{"compound": "BaCaTi2O6", "space_group": "R3", "method": "DFT-HSE06", "remark": "doubtful: it includes the strain energy of another functional's geometry", "CaTiO₃–BaTiO₃ mixing energy (R3̄ endmembers as reference) [meV per atom]": 9.407}